DFT results

r2SCAN on r2SCAN+rVV10 geometries run on isolated slab with 3 metal-atom layers built from bulk ferroelectric Pca21 ZrO₂ in the (001) orientation, polar axis c, with 1 × (OH⁻ added on the positive face and H⁺ added on the negative face) per 27 Å² cell (remark: not checked against measurements; rough, as the bare film leaves this phase) finished: reaction energy relative to the bare film per pair of charges added to the surfaces, with uptake of H₂O (negative if favorable) = -0.651 eV